| Formula | Symmetry | System | Functional | Remark | Result |
|---|---|---|---|---|---|
| V_O near the Al$_{2}$O$_{3}$/4H-SiC(0001) interface | - | 5.9 Å into amorphous Al$_{2}$O$_{3}$ from interface 1 (Si face, (0001), of 4H-SiC), site bonded to 3 Al | HSE06 | one site in one model; includes a wider rearrangement of the stack; not converged with the cell's size; a lower structure may be missing; this method missed its lab check | transition level above valence band of 4H-SiC (+2/0) 1.74 eV; transition level below conduction band of 4H-SiC (+2/0) 1.39 eV; transition level above valence band of amorphous Al2O3 (+2/0) 3.89 eV; transition level below conduction band of amorphous Al2O3 (+2/0) 1.54 eV |
| an isolated pair of neutral Co and Os atoms | - | lowest electronic state found, relative to the separate atoms | scalar-relativistic MP2 | not checked against measurements; lacks spin-orbit coupling, which matters here | interaction energy (1 Å apart) 135.8 eV; interaction energy (1.1 Å apart) 78.78 eV; interaction energy (1.2 Å apart) 44.42 eV |
| the gas-phase dissociative electron attachment e⁻ + GeCl2I2 → GeClI2⁻ + Cl | - | - | B2GP-PLYP-D3(BJ)//ωB97X-D3(BJ) | not checked against measurements | thermochemical threshold energy at 0 K -0.18 eV |
| otherwise H-covered Si(001)-2×1 | - | band of the scissor of SiH2 bonded to Ge and Si (one mode per cell) at the reacting site after the step Si2H6(g) → Si2H5* + H* (at the two atoms of one dimer (bare Si and bare Ge)), 2.4 nm² cell | rev-vdW-DF2 | the product may have lower forms | harmonic wavenumber 887 cm-1 |
| amorphous mixed oxide of indium, gallium and zinc in the atomic proportions 10:1:1 | - | O atom (bonded to 3 In and 1 Zn at 2.12 to 2.28 Å), non-defective cell, melt-quench realization 3 | HSE06 on r2SCAN geometries | such values missed their lab check; a learned potential made the glass | quadrupole coupling C_Q of ¹⁷O -2.13 MHz |
| wurtzite AlN | P6$_{3}$mc | Na at the Al position, net charge -2 per defect, number density 1 x 10^20/cm^3, scattering by free charge carriers excluded | PBEsol (partly with r2SCAN force constants) + T-matrix and Boltzmann transport | the same calculation in r2SCAN missed its lab check on dopants that give free carriers; the defect's scattering is probably a little low | mean phonon-defect scattering rate from the force-constant change alone (2 THz) 0.63 ns⁻¹; mean phonon-defect scattering rate from the force-constant change alone (3 THz) 3.9 ns⁻¹; mean phonon-defect scattering rate from the force-constant change alone (4 THz) 26 ns⁻¹; mean phonon-defect scattering rate from the force-constant change alone (6 THz) 160 ns⁻¹; mean phonon-defect scattering rate from the force-constant change alone (8 THz) 120 ns⁻¹; mean phonon-defect scattering rate from the force-constant change alone (12 THz) 120 ns⁻¹ |
| the Σ25 (710)[001] symmetric tilt grain boundary in fcc Cu | - | - | r2SCAN | not checked against measurements; a lower structure may exist; may depend on the cell's size | work of separation 2.86 J/m² |
| isolated neutral Na–Ar atom pair | - | lowest-lying state found, rV(r)/(Z_1Z_2) in atomic units | scalar-relativistic r2SCAN | not checked against measurements | screening function (0.4 Å apart) 0.135; screening function (0.45 Å apart) 0.115; screening function (0.5 Å apart) 0.0955; screening function (0.6 Å apart) 0.0646; screening function (0.7 Å apart) 0.0452; screening function (0.8 Å apart) 0.0331 |